We ran optB88-vdW//rev-vdW-DF2 on the carbon-depositing step CNH* → NH* + C* on aluminum-terminated Ni2Al3(10-11) (remark: the same calculation in rev-vdW-DF2 missed its lab check) and found that its activation barrier from the adsorbed reactant is 0.94 eV.

We ran rev-vdW-DF2 on Ru(acac)3(ads) → Ru(CH3C(O)CHC(CH2)O)(acac)2(ads) + H(ads) on CH3-precovered Ru(10-15) (4.1 CH3/nm²) (1.69 nm² cell, acac: acetylacetonate) (remark: this method missed its lab check on clean surfaces' barriers) and found that its activation barrier from the adsorbed reactant is 0.83 eV and its energy of the transition state less that on the clean surface, both relative to the gas is 2.79 eV.

When the reaction hfac* → CF3C(O)CC(CF3)O* + H* on Ir(100) (hfac: hexafluoroacetylacetonate) is calculated with optB88-vdW//rev-vdW-DF2 (remark: the same calculation in rev-vdW-DF2 missed its lab check), the activation barrier from the adsorbed reactant is 0.91 eV.

When the reaction CH3OH* → CH3O* + H* on Rh(111) precovered with 3.0 PF3 per nm² (1.01 nm² cell) is calculated with optB88-vdW//rev-vdW-DF2 (remark: the same calculation in rev-vdW-DF2 missed its lab check on clean surfaces' barriers), the activation barrier from the adsorbed reactant is 0.94 eV, the reverse activation barrier from the separately adsorbed products is 0.99 eV and the energy of the transition state less that on the clean surface, both relative to the gas is -0.07 eV.

We ran rev-vdW-DF2 on the cleavage of HCO* into CO* and H* on Al/Cu-terminated η2-CuAl(001) (setting with b shortest and a longest) (remark: this method missed its lab check) and found that its activation barrier from the adsorbed reactant is 0.85 eV.

We ran optB88-vdW//rev-vdW-DF2 on the surface reaction Ru(OH)_ads → RuO_ads + H_ads on RuAl(110), Al/Ru termination (remark: the same calculation in rev-vdW-DF2 missed its lab check) and found that its activation barrier from the adsorbed reactant is 1.09 eV.

We ran optB88-vdW//rev-vdW-DF2 on the elementary step SiH3N(CH3)2* → SiH2N(CH3)2* + H* on tetragonal MoSi2(112) (Si termination) with C6H6 pre-adsorbed at 1.8 per nm² (1.65 nm² cell) (remark: the same calculation in rev-vdW-DF2 missed its lab check on clean surfaces' barriers; an adsorbed state may be short-lived; the barrier may be too high, as the path starts above the reactants' lowest state) and found that its activation barrier from the adsorbed reactant is 0.71 eV.

When the reaction HfH(NH2)CpCl2* → Hf(NH2)CpCl2* + H* on Hf/N-terminated HfN(100) is calculated with r2SCAN+rVV10//rev-vdW-DF2 (remark: the same calculation in rev-vdW-DF2 missed its lab check), the activation barrier from the adsorbed reactant is 0.93 eV.